Computed values

| formula | symmetry | case | theory | remark | result |
|---|---|---|---|---|---|
| Cu3SbTe4 | #215 | - | MACE-MPA-0 (machine-learned potential) | - | lowest optical-branch frequency at the BZ center (negative for an imaginary mode) 43.80 1/cm |
| Sc4CGa2 | #139 | - | SevenNet-0 (machine-learned potential) | - | lowest optical-branch frequency at the BZ center (negative for an imaginary mode) 79.68 1/cm |
| CaSiOSe2 | #19 | - | SevenNet-0 (machine-learned potential) | - | lowest optical-branch frequency at the BZ center (negative for an imaginary mode) 48.03 1/cm |
| ZrAgAl | Imma | - | EAM (force field) | - | lowest optical-branch frequency at the BZ center (negative for an imaginary mode) 60.16 1/cm |
| SnSr3Ge5P6 | #8 | - | PET-OMat-S (machine-learned potential) | - | lowest optical-branch frequency at the BZ center (negative for an imaginary mode) 65.47 1/cm |
| PbAg7 | #225 | - | DFT-HSE06 | - | lowest optical-branch frequency at the BZ center (negative for an imaginary mode) 49.89 1/cm |
| AgAu2Sb | #123 | - | DFT (LDA) | - | lowest optical-branch frequency at the BZ center (negative for an imaginary mode) 78.45 1/cm |
| Pd6MnZr | #123 | - | DFT-PBEsol | - | lowest optical-branch frequency at the BZ center (negative for an imaginary mode) 105.3 1/cm |
| CoRh2Nb | #40 | - | PET-OMat-S (machine-learned potential) | - | lowest optical-branch frequency at the BZ center (negative for an imaginary mode) 102.5 1/cm |
| Sn3PbMg4Ba2 | #115 | - | PET-OMat-S (machine-learned potential) | - | lowest optical-branch frequency at the BZ center (negative for an imaginary mode) 29.97 1/cm |
| FeCrSi2 | #225 | - | DFT-PBEsol | - | lowest optical-branch frequency at the BZ center (negative for an imaginary mode) 174.5 1/cm |
| Ni12Hf2Si7 | #147 | - | MACE-MPA-0 (machine-learned potential) | - | lowest optical-branch frequency at the BZ center (negative for an imaginary mode) -93.59 1/cm |
| YTaGa | P4/nmm | - | HISS | - | lowest optical-branch frequency at the BZ center (negative for an imaginary mode) 104.1 1/cm |
| HgPb3S2Se2 | #160 | - | PET-MAD-S 1.6 (machine-learned potential) | - | lowest optical-branch frequency at the BZ center (negative for an imaginary mode) 29.68 1/cm |
| Sn6Cd2TeSe7 | I4/mmm | - | PET-OMAD-S (machine-learned potential) | - | lowest optical-branch frequency at the BZ center (negative for an imaginary mode) 21.95 1/cm |
| Al4Pt3IrSr2 | #115 | - | DFT-PBEsol | - | lowest optical-branch frequency at the BZ center (negative for an imaginary mode) 57.52 1/cm |
| Cd3NbAu4 | P4/mmm | - | DFT-PBEsol | - | lowest optical-branch frequency at the BZ center (negative for an imaginary mode) 33.26 1/cm |
| Ga2Ni2PdRh | #99 | - | PET-OMat-S (machine-learned potential) | - | lowest optical-branch frequency at the BZ center (negative for an imaginary mode) 76.43 1/cm |
| UBC | Cmcm | +0.8% biaxial strain in the (001) plane | DFT-PBEsol | - | lowest optical-branch frequency at the BZ center (negative for an imaginary mode) 127.9 1/cm |
| Hf3Ga2 | P4/mbm | - | DFT-PBEsol | - | lowest optical-branch frequency at the BZ center (negative for an imaginary mode) 82.06 1/cm |
| Au9Fe7 | #139 | - | SevenNet-0 (machine-learned potential) | not the ground state | lowest optical-branch frequency at the BZ center (negative for an imaginary mode) -99.59 1/cm |
| PtPdZr10 | #12 | - | DFT-PBEsol | - | lowest optical-branch frequency at the BZ center (negative for an imaginary mode) 15.83 1/cm |
| Cd5MnPt6 | Immm | - | SevenNet-0 (machine-learned potential) | - | lowest optical-branch frequency at the BZ center (negative for an imaginary mode) 43.43 1/cm |
| SnWS2Se2 | #164 | - | rVV10 | - | lowest optical-branch frequency at the BZ center (negative for an imaginary mode) 27.20 1/cm |
| CaSr3O4 | #65 | - | DFT-PBEsol | - | lowest optical-branch frequency at the BZ center (negative for an imaginary mode) 108.6 1/cm; mean clamped-ion dielectric constant 3.893; polarization-averaged long-wavelength refractive index 1.973 |
| TaGaSrO5 | #15 | - | MACE-MPA-0 (machine-learned potential) | - | lowest optical-branch frequency at the BZ center (negative for an imaginary mode) 64.99 1/cm |
| In2FeYb | #63 | - | MACE-MPA-0 (machine-learned potential) | - | lowest optical-branch frequency at the BZ center (negative for an imaginary mode) 60.92 1/cm |
| Sc4O3 | #139 | - | MACE-MPA-0 (machine-learned potential) | - | lowest optical-branch frequency at the BZ center (negative for an imaginary mode) 154.8 1/cm |
| CS2 | P42/mnm | at 4 GPa | DFT (LDA) | - | lowest optical-branch frequency at the BZ center (negative for an imaginary mode) 91.46 1/cm |
| Ag2Ge3 | #194 | - | DFT-PBEsol | - | lowest optical-branch frequency at the BZ center (negative for an imaginary mode) 24.42 1/cm |
| Al4RhLa2Ge2 | #139 | - | DFT-PBEsol | - | lowest optical-branch frequency at the BZ center (negative for an imaginary mode) 75.86 1/cm |
| Cr2V5Hf | #139 | - | SevenNet-l3i5 (machine-learned potential) | - | lowest optical-branch frequency at the BZ center (negative for an imaginary mode) 24.39 1/cm |